First-principles data

| formula | symmetry | system | functional | result |
|---|---|---|---|---|
| rhombohedral B4Ni | R-3m, no. 166 | - | GGA-PBEsol | E_form -0.1 eV/atom |
| tetragonal Ga4MnNi5 | P4/mmm, no. 123 | - | PET-OMat-S (machine-learned potential) | Hill-averaged shear modulus G_H 35.88 GPa; Hill Young's modulus E_H 99.46 GPa; elastic tensor component C11 153.5 GPa; elastic tensor component C12 140.1 GPa; elastic tensor component C13 139.3 GPa; elastic tensor component C33 163.8 GPa |
| rhombohedral Co5Ir2 | R-3m, no. 166 | (0001) in-plane biaxial strain of +2.25% | GGA-PBEsol | lattice parameter along the a axis 2.645 angstrom; cell parameter along the c axis 42.12 angstrom; crystal density 13.26 g/cm3; average nearest-neighbor distance 2.473 angstrom; shortest Co–neighbor distance in the first coordination shell 2.416 angstrom; distance from cobalt to the furthest atom in its first coordination sphere 2.645 angstrom |
| trigonal Nb5Ta4 | P-3m1, no. 164 | - | HSE | lowest optical-branch frequency at the BZ center (negative for an imaginary mode) 36.79 cm-1 |